DFT (r2SCAN) run on monoclinic K₂CaIBr₃ (space group Cm, #8), under uniaxial strain of +1% in the [010] direction finished: distance from iodine to the furthest atom in its first coordination sphere = 3.108 angstrom, strain averaged over the two transverse directions = -0.304 %
rVV10 run on monoclinic IBr (space group P2₁/c, #14), pressure: 4 GPa finished: distance from iodine to the furthest atom in its first coordination sphere = 2.944 angstrom, (V − V0)/V0 = -15.10 %
DFT (r2SCAN) run on triclinic Pt₂IBr₃ (space group P1, #1), biaxial ε∥ = -2%, (001) plane finished: distance from iodine to the furthest atom in its first coordination sphere = 2.617 angstrom, strain perpendicular to the (001) plane = 2.409 %
r²SCAN+D3(BJ) run on AlBr2I (space group P-1) finished: distance from iodine to the furthest atom in its first coordination sphere = 2.474 angstrom
r²SCAN+D3(BJ) run on triclinic I₈BrCl₃ (space group P1, #1), biaxial ε∥ = -1.5%, (100) plane finished: distance from iodine to the furthest atom in its first coordination sphere = 3.630 angstrom, strain perpendicular to the (100) plane = 1.199 %
r²SCAN+rVV10 run on orthorhombic CoTeI (space group Pmmn, #59), under uniaxial strain of +1.6% in the [100] direction finished: distance from iodine to the furthest atom in its first coordination sphere = 2.602 angstrom, strain averaged over the two transverse directions = -0.505 %
r²SCAN+D3(BJ) run on monoclinic BiRhI₆ (space group C2, #5), under uniaxial strain of -1.5% in the [100] direction finished: distance from iodine to the furthest atom in its first coordination sphere = 3.050 angstrom, strain averaged over the two transverse directions = 0.378 %
r²SCAN+D3(BJ) run on monoclinic Sr₂SnI₆ (space group C2/m, #12), biaxial ε∥ = +3%, (001) plane finished: distance from iodine to the furthest atom in its first coordination sphere = 3.303 angstrom, strain perpendicular to the (001) plane = -2.176 %
r²SCAN+rVV10 run on SrIn2I4 (space group C2/m), -2.4% biaxial strain in the (010) plane finished: distance from iodine to the furthest atom in its first coordination sphere = 3.607 angstrom, strain perpendicular to the (010) plane = 2.146 %
DFT (r2SCAN) run on monoclinic MgSbSe₂I (space group C2/m, #12), under uniaxial strain of +0.8% in the [100] direction finished: distance from iodine to the furthest atom in its first coordination sphere = 2.846 angstrom, strain averaged over the two transverse directions = -0.142 %